Computed values

crystal, space group, case, method, result, observed
K2LiCu3S4, C222, -, r²SCAN, energy above competing phases 10 meV/atom, -
K3CrF6, Fm-3m, -, r2SCAN+U, formation energy -3.10 eV/atom, K3CrF6 (phase not stated): formation enthalpy -2977 kJ/mol
trigonal RbNaPtC2, P-3m1, -, r2SCAN+rVV10, formation energy -0.04 eV/atom, -
tetragonal Ca2Ni4SiP3, P4mm, -, r²SCAN, formation energy -0.87 eV/atom, -
tetragonal ScMgGe, I4/mmm, -, r²SCAN, magnetic moment 0.00 μB/atom, -
Na6UMg2P, Pmmn, -, r²SCAN, volume 33.0 Å³/atom, -
monoclinic Sr3H2Br4, P2_1/m, spin polarization neglected, GGA-PBE, volume 26.7 Å³/atom, -
monoclinic Rb3LiBe4As4, P2_1/m, -, r2SCAN+rVV10, magnetic moment 0.00 μB/atom, -
tetragonal BaAl2Si4, I4/mmm, -, r²SCAN, density 3.09 g/cm³; cohesive energy 4.17 eV/atom; states at Fermi level 0.18 per eV per atom, -
tetragonal Cs4I3Cl, P4/mmm, -, the RPA on the volume (on PBEsol's orbitals), volume by the RPA 43.51 Å³ per atom, -
Ce2In5Bi, I4/mmm, -, GGA-PBEsol, "log10 of the Kondo temperature in K 1.7; share of the time for which Ce's 4f shell is empty, in the Kondo model 2 %; mean strength of the 4f shell's mixing over the 3 eV below the Fermi level 69 meV", -
monoclinic LiMn2TeO6, Pc, -, r²SCAN, volume 11.1 Å³/atom, -